r2SCAN+rVV10 gives the band of the symmetric N-H stretch of weakly hydrogen-bonded NH2 bonded to Si (one mode per cell) at the reacting site after the step N-H* + SiMe3Cl → N-SiMe3* + HCl on β-Si₃N₄(0001) with NH₂ and NH coverages of 6.0 and 6.0 nm⁻² (1.5 nm² cell) (remark: the product may have lower forms) a hydrogen-bond length from H to C or N of 2.35 Å.